Calculations on Au2AgSn [Amm2] (+4.5% uniaxial strain along [001]) with PW91 yield a theoretical energy band gap of 0.00 eV.
Calculations on Al<sub>2</sub>GaB<sub>2</sub>N<sub>5</sub> [Cm] (+1% [001] uniaxial strain) with SevenNet-l3i5 (machine-learned potential) yield a volume per atom of 8.8 Å3/atom.
With r2SCAN, we obtain for AlBAsSb [R3m] (+1.5% biaxial strain in the (0001) plane, other dimensions held) a near-Fermi-level density of states (DOS, window half-width ≈ 0.2 eV) of 0.110 states/eV per atom, a strain energy of 3.841 meV atom⁻¹ and an avg. in-plane stress (+ = tension) of 1.980 GPa.
Calculations on a free-standing 2D crystal of TiF<sub>3</sub> (in-plane ε<sub>xx</sub> = ε<sub>yy</sub> = -1%) with PBEsol (remark: doubtful: a reported test of magnetic order or of stability may not show what is said of it) yield a net spin moment of 0.25 Bohr magnetons per atom.